Calculations on Er2CdS4 (space group Fd-3m, no. 227) (geometry optimized with r2SCAN) with r2SCANh (remark: 4f levels left out) yield a theoretical smallest direct gap of 2.16 eV. As measured, Er2CdS4 (Fd-3m) has a band gap of 1.8 eV (spinel). With PBE0, we obtain for caesium triborate (CsB3O5) (space group P2_12_12_1, no. 19) a theoretical band-gap energy of 7.79 eV. As measured, it has an optical gap of 7.42 eV (absorption edge).